Simulation summary

Ga₂BP₃ in No. 156 by PET-OMAD-S (machine-learned potential) => Voigt–Reuss–Hill shear modulus 57.08 GPa, VRH Young's modulus 143.3 GPa, single-crystal elastic constant C11 170.2 GPa, single-crystal elastic constant C12 58.06 GPa, single-crystal elastic constant C13 51.30 GPa, single-crystal elastic constant C33 220.2 GPa
ordered Bi₂Te₂Se₀.₅S₀.₅ in No. 10 by DFT (LDA) => Voigt–Reuss–Hill shear modulus 23.85 GPa, VRH Young's modulus 59.60 GPa, Γ-point frequency of the computational cell's topmost phonon branch 181.2 cm-1, Voigt-Reuss-Hill Poisson ratio ν_VRH 0.249
Ti₂Nb₂VN₅ in No. 156 by PET-OMAD-S (machine-learned potential) => Voigt–Reuss–Hill shear modulus 191.9 GPa, VRH Young's modulus 469.3 GPa, single-crystal elastic constant C11 525.3 GPa, single-crystal elastic constant C12 133.9 GPa, single-crystal elastic constant C13 138.1 GPa, single-crystal elastic constant C33 687.7 GPa
Zn3S2Te in I-4m2 by Stillinger-Weber (force field) => Voigt–Reuss–Hill shear modulus 29.02 GPa, VRH Young's modulus 78.61 GPa, single-crystal elastic constant C11 167.5 GPa, single-crystal elastic constant C12 62.28 GPa, single-crystal elastic constant C13 68.25 GPa, single-crystal elastic constant C33 100.3 GPa
NaBiSSe in No. 160 by PET-MAD-S 1.6 (machine-learned potential) => Voigt–Reuss–Hill shear modulus 24.46 GPa, VRH Young's modulus 60.72 GPa, single-crystal elastic constant C11 79.81 GPa, single-crystal elastic constant C12 23.86 GPa, single-crystal elastic constant C13 23.26 GPa, single-crystal elastic constant C33 56.59 GPa
ordered In₀.₈Al₀.₂Sb in No. 160 by PET-OMAD-S (machine-learned potential) => Voigt–Reuss–Hill shear modulus 21.60 GPa, VRH Young's modulus 55.35 GPa, single-crystal elastic constant C11 72.73 GPa, single-crystal elastic constant C12 25.08 GPa, single-crystal elastic constant C13 24.73 GPa, single-crystal elastic constant C33 85.65 GPa
Mg₂Zr₂Al in No. 139 by MACE-MPA-0 (machine-learned potential) => Voigt–Reuss–Hill shear modulus 37.78 GPa, VRH Young's modulus 95.29 GPa, single-crystal elastic constant C11 123.0 GPa, single-crystal elastic constant C12 40.50 GPa, single-crystal elastic constant C13 50.56 GPa, single-crystal elastic constant C33 78.60 GPa
Cd3Zn4Se7 in R3m by Stillinger-Weber (force field) => Voigt–Reuss–Hill shear modulus 29.94 GPa, VRH Young's modulus 77.22 GPa, single-crystal elastic constant C11 114.0 GPa, single-crystal elastic constant C12 44.11 GPa, single-crystal elastic constant C13 35.39 GPa, single-crystal elastic constant C33 95.99 GPa
RbLiMg₃O₄ in No. 8 by SevenNet-l3i5+D3(BJ) (machine-learned potential) => Voigt–Reuss–Hill shear modulus 42.17 GPa, VRH Young's modulus 106.0 GPa, Voigt-Reuss-Hill Poisson ratio ν_VRH 0.257, longitudinal wave speed c_L in a polycrystal 6.220 km/s, S-wave velocity of the polycrystalline material 3.558 km/s, elastic-constant Debye temperature T_D 504.5 K
NaFeS₂ in No. 12 by DFT-HSE06 (remark: not the ground state; doubtful: it relaxed to a cell whose proportions differ from the given one's by over 8%) => Voigt–Reuss–Hill shear modulus 23.69 GPa, VRH Young's modulus 59.75 GPa, Γ-point frequency of the computational cell's topmost phonon branch 463.3 cm-1, Voigt-Reuss-Hill Poisson ratio ν_VRH 0.261, longitudinal wave speed c_L in a polycrystal 4.766 km/s, S-wave velocity of the polycrystalline material 2.711 km/s
Cs2CaH2F2 in I4/mmm by PET-MAD-S 1.6+D3(BJ) (machine-learned potential) => Voigt–Reuss–Hill shear modulus 15.53 GPa, VRH Young's modulus 38.68 GPa, single-crystal elastic constant C11 70.33 GPa, single-crystal elastic constant C12 14.07 GPa, single-crystal elastic constant C13 8.40 GPa, single-crystal elastic constant C33 37.61 GPa
BaCu2Al in P63/mmc by PET-OMat-S (machine-learned potential) => Voigt–Reuss–Hill shear modulus 19.64 GPa, VRH Young's modulus 51.62 GPa, single-crystal elastic constant C11 103.1 GPa, single-crystal elastic constant C12 37.95 GPa, single-crystal elastic constant C13 17.83 GPa, single-crystal elastic constant C33 74.41 GPa
Ta₃VPt₄ in No. 139 by PET-OMAD-S (machine-learned potential) => Voigt–Reuss–Hill shear modulus 139.2 GPa, VRH Young's modulus 355.2 GPa, Γ-point frequency of the computational cell's topmost phonon branch 239.5 cm-1, mixing energy relative to VPt and TaPt in the P4/mmm structure 5.875 meV per atom, Voigt-Reuss-Hill Poisson ratio ν_VRH 0.276, longitudinal wave speed c_L in a polycrystal 4.915 km/s
MgAgZn₄Al₆ in No. 12 by PET-OMAD-S (machine-learned potential) => Voigt–Reuss–Hill shear modulus 27.46 GPa, VRH Young's modulus 73.04 GPa, Γ-point frequency of the computational cell's topmost phonon branch 328.6 cm-1, Voigt-Reuss-Hill Poisson ratio ν_VRH 0.330, longitudinal wave speed c_L in a polycrystal 4.740 km/s, S-wave velocity of the polycrystalline material 2.389 km/s
AgInGa4S4Se4 in P-42m by PET-OMat-S (machine-learned potential) => Voigt–Reuss–Hill shear modulus 14.92 GPa, VRH Young's modulus 38.94 GPa, single-crystal elastic constant C11 53.42 GPa, single-crystal elastic constant C12 37.71 GPa, single-crystal elastic constant C13 20.27 GPa, single-crystal elastic constant C33 43.40 GPa
RbPbSbBr₆ in No. 149 by DFT-PBEsol => Voigt–Reuss–Hill shear modulus 3.14 GPa, VRH Young's modulus 8.50 GPa, single-crystal elastic constant C11 20.08 GPa, single-crystal elastic constant C12 14.14 GPa, single-crystal elastic constant C13 7.55 GPa, single-crystal elastic constant C33 7.68 GPa
Ta₃W₂N₅ in No. 187 by SevenNet-0 (machine-learned potential) => Voigt–Reuss–Hill shear modulus 120.0 GPa, VRH Young's modulus 320.8 GPa, single-crystal elastic constant C11 467.8 GPa, single-crystal elastic constant C12 248.0 GPa, single-crystal elastic constant C13 195.3 GPa, single-crystal elastic constant C33 777.3 GPa
cubic CaNbO₃ by MACE-MPA-0 (machine-learned potential) => Voigt–Reuss–Hill shear modulus 65.92 GPa, VRH Young's modulus 177.4 GPa, single-crystal elastic constant C11 376.2 GPa, single-crystal elastic constant C12 99.12 GPa, single-crystal elastic constant C44 38.05 GPa, Voigt-Reuss-Hill Poisson ratio ν_VRH 0.346
ZrTiAu in No. 107 by EAM (force field) (remark: doubtful: it relaxed to a cell whose proportions differ from the given one's by over 8%) => Voigt–Reuss–Hill shear modulus 25.33 GPa, VRH Young's modulus 70.79 GPa, single-crystal elastic constant C11 162.6 GPa, single-crystal elastic constant C12 79.46 GPa, single-crystal elastic constant C13 107.8 GPa, single-crystal elastic constant C33 121.2 GPa
TiNb₂TaC₃ in No. 160 by MACE-MPA-0 (machine-learned potential) (remark: doubtful: the cell is unstable against strain in DFT) => Voigt–Reuss–Hill shear modulus 43.77 GPa, VRH Young's modulus 123.7 GPa, single-crystal elastic constant C11 453.7 GPa, single-crystal elastic constant C12 173.0 GPa, single-crystal elastic constant C13 149.6 GPa, single-crystal elastic constant C33 315.8 GPa
TiRuIrAl in F-43m by DFT (LDA) => Voigt–Reuss–Hill shear modulus 144.5 GPa, VRH Young's modulus 365.8 GPa, single-crystal elastic constant C11 459.6 GPa, single-crystal elastic constant C12 160.8 GPa, single-crystal elastic constant C44 141.3 GPa, Voigt-Reuss-Hill Poisson ratio ν_VRH 0.266
K₂BiRuO₆ in No. 225 by SevenNet-0 (machine-learned potential) => Voigt–Reuss–Hill shear modulus 50.08 GPa, VRH Young's modulus 127.7 GPa, single-crystal elastic constant C11 196.8 GPa, single-crystal elastic constant C12 43.57 GPa, single-crystal elastic constant C44 37.44 GPa, Voigt-Reuss-Hill Poisson ratio ν_VRH 0.275
CuIn₂AsS₂ in No. 119 by PET-OMAD-S (machine-learned potential) => Voigt–Reuss–Hill shear modulus 23.05 GPa, VRH Young's modulus 61.78 GPa, single-crystal elastic constant C11 110.7 GPa, single-crystal elastic constant C12 35.07 GPa, single-crystal elastic constant C13 54.03 GPa, single-crystal elastic constant C33 75.09 GPa
ordered In₀.₅Ga₂.₅BP₄ in No. 160 by MACE-MPA-0 (machine-learned potential) => Voigt–Reuss–Hill shear modulus 35.59 GPa, VRH Young's modulus 92.91 GPa, single-crystal elastic constant C11 123.0 GPa, single-crystal elastic constant C12 55.06 GPa, single-crystal elastic constant C13 48.81 GPa, single-crystal elastic constant C33 170.0 GPa